Simulation summary

| crystal | symmetry | functional | calculated electronic band gap [eV] |
|---|---|---|---|
| RuSiO6 | P-421m | r2SCAN+rVV10 | 2.19 |
| BaCa₂O₃ | C2/m, #12 | r2SCAN | 3.17 |
| CoPt2Zn | P4/mmm | r2SCAN | 0.00 |
| Ba₂(SO₅)(SO₃) | Pm, #6 | HSE06 | 5.11 |
| Ba₂NiPdO₅ | P2₁/c, #14 | r2SCAN+U | 1.23 |
| Cs₃MgInSn₃ | P2₁/m, #11 | r2SCANh | 1.53 |
| Cu₂TiO₅ | Cmcm, #63 | r2SCAN | 0.81 |
| Rb2K4NaMg8Ga8NH2O2F48 | P1 | r2SCAN | 2.02 |